First-principles data

* (001)-oriented SrTiO3/SrHfO3 perovskite superlattice, 2/2 cation-layer sequence, fully relaxed, Pmc2₁ symmetry, pseudocubic axes ordered a ≤ b: PBEsol on r2SCAN+rVV10 geometries (remark: not checked against measurements) mean Born effective charge of Hf along a 5.77 e, mean Born effective charge of Hf along b 5.77 e, mean Born effective charge of Hf along c 6.43 e, mean Born effective charge of O along a -2.79 e, mean Born effective charge of O along b -2.79 e, mean Born effective charge of O along c -2.90 e